compound; case; functional; remark; result
amorphous 1:3:6 indium-gallium-zinc oxide; "O atom (bonded to 2 Ga and 2 Zn; 2.86 Å from the defect) at an O vacancy holding one H (charge +1; as H on metal; the missing O was bonded to 1 In, 1 Ga and 1 Zn; nearest metals Ga at 2.0 Å, Zn at 2.3 Å, In at 2.7 Å, Zn at 3.3 Å and Zn at 3.5 Å)"; HSE06 on r2SCAN geometries; "such values missed their lab check; a learned potential made the glass; includes a lasting rearrangement of the glass"; C_Q (e²qQ/h) of ¹⁷O -2.06 MHz
gaseous YS; name: yttrium monosulfide; binary-encounter-Bethe (BEB) theory on Hartree-Fock orbitals with an ωB97M-V threshold; "not checked against measurements; Hartree-Fock's electronic state may differ from DFT's"; "total electron-impact ionization cross section at the peak 11.3 Å²; incident electron energy at maximum ionization cross section 46 eV"
amorphous SiO2 with 4.1 OH per nm²; "reaction O-H* + Ru(dmpd)2 → O-Ru(dmpd)* + Hdmpd (Ru(dmpd)2 = bis(2,4-dimethylpentadienyl)ruthenium) at a full inhibitor layer of bis(dimethylamino)dimethylsilane (bound by SiMe2(NMe2)2 + H* → SiC4H12N* + C2H7N; 2.1 per nm²), less one molecule per cell,, 1.45 nm² cell, gas at 10 Pa"; transition-state theory on rev-vdW-DF2//r2SCAN+rVV10; "not checked against measurements; one patch of a glass that a learned potential made; the reference layer relaxed to a lower form; the slab has a lower form; with estimated vibrations"; "log10 of the net rate per site in s⁻¹ at 150 °C, ignoring competing reactions -9.8; log10 of the net rate per site in s⁻¹ at 250 °C, ignoring competing reactions -8.2; log10 of the net rate per site in s⁻¹ at 350 °C, ignoring competing reactions -7.1"
t-HfO2 (100) slab in vacuum (P42/nmc, 3 cation layers); bare slab, Miller indices for a 3.6 × 3.6 × 5.2 Å cell; r2SCAN+rVV10; "not checked against measurements; the film left that phase as it relaxed, and what it became depends on the search"; "slab energy in excess of the bulk crystal divided by the total area of both surfaces 1.790 J/m²; relative energy with the bulk monoclinic (P21/c) phase set to zero 1497.5 meV per cation; vacuum-level difference ΔE_vac between the two sides (absolute value) 0.00 eV"
wet-chemical oxidation of the germanium–silicon bond in Ge(SiH3)2F–SiH3 (SiGe cluster model) by aqueous peracetic acid; 1 M etchant, +3 explicit H2O, multi-step oxidation; PBE0-D3(BJ)/SMD//B3LYP-D4; this method missed its lab check; "relative Gibbs energy of the pre-reactive complex (25 °C, separated reactants as zero) 25.4 kJ mol⁻¹; first transition-state free energy with respect to infinitely separated reactants (silicon–oxygen bond formation and hydrogen transfer, 25 °C) 69.2 kJ mol⁻¹; Gibbs energy of the uncleaved intermediate referenced to infinitely separated reactants at 25 °C 68.3 kJ mol⁻¹; Gibbs energy of the second transition state relative to the separated reactants (Ge-O forms, Ge-Si breaks, O-O breaks and H transfer, 25 °C) 72.5 kJ/mol; G(product complex) − G(separated reactants) at 25 °C -404.8 kJ mol⁻¹"
gaseous InMe(NEtMe)⁺; singlet, cation of: (ethylmethylamido)(methyl)indium; ωB97X-D3(BJ); -; energy of zero-point vibrations 4.002 eV
one Mo atom on free-standing single-layer trigonal-prismatic (1H) MoS2 with one top-face S vacancy, at 4% biaxial tensile strain; adsorbed from above; r2SCAN+rVV10; this method missed its lab check; h above the central plane of the sheet 1.84 Å
beta-trisilicon tetranitride; complex of a Ge-for-Si substitution and an O-for-N substitution (Ge_Si–O_N), charge 0, spin 1/2, on the N site with 3 Si at a mean 1.73 Å, about Cs symmetry, nucleus: N with 2 Si at 1.72 Å and 1 Ge at 1.86 Å, 1.86 Å from the atom with the most spin, mean of 2 alike; HSE; this charge is never the stable one; "isotropic part of the nitrogen-14 hyperfine tensor 13.7 MHz; b(¹⁴N) in A∥ = a + 2b 4.35 MHz; ¹⁴N quadrupole coupling constant e²qQ/h -2.46 MHz; nuclear quadrupole coupling asymmetry η 0.58; Voronoi spin population of the atom 0.080 electrons; s contribution to the site's PAW-sphere spin magnetisation 0.005 electrons"
Cd-doped ZnO (P63mc, 2.78% of Zn sites substituted, 1.2×10²¹ cm⁻³); regularly spaced neutral dopants, constrained to the pristine r2SCAN cell, no SO coupling; HSE06 on r2SCAN geometries; not checked against measurements; "free-carrier-to-dopant ratio n_free/N_dop (carriers in host bands) 0.00; calculated forbidden energy gap of the dopant-free host 2.514 eV; energy separation of filled and empty bands in the doped crystal at the calculated k-points 2.456 eV"
hcp Ru(0001) / 3 atomic planes of Ta-terminated rock-salt TaN(111) / fcc Rh(111) junction; bottom layer first, near-coincidence cell with 4, 3 and 4 surface unit cells, strain no more than 0.3%, twist angles between neighbouring crystals' close-packed directions θ1 = 30°, θ2 = 30°; r²SCAN; an idealized interface; "TaN/upper Rh interfacial interlayer spacing 2.16 Å; minimum N-Rh distance at the interface between the TaN and the upper Rh 3.50 Å; minimum Ta-Rh distance at the interface between the TaN and the upper Rh 2.41 Å"
the product complex of the gas-phase ligand exchange SiF4 + AlH(CH3)2 → SiHF3 + Al(CH3)2F; singlet; r2SCAN-D4//ωB97X-D3(BJ); not checked against measurements; relative enthalpy ΔH at 298 K (isolated reactants taken as zero) -93.2 kJ mol⁻¹
rutile-structured TiO2; (111) epilayer, strain = 25% of the pseudomorphic value on RhO2, SG C2/m, ideal rutile axes a ≤ b; PBEsol on r2SCAN+rVV10 geometries; "this method missed its lab check; its symmetry isn't settled"; "optical dielectric constant along the a axis 7.42; bb component of the electronic dielectric tensor 7.42; electronic (ion-clamped) permittivity along c 8.82"